## KGd2AgSe4 (Cmcm)
r2SCAN+rVV10 results
ΔHf: -1.7 eV per atom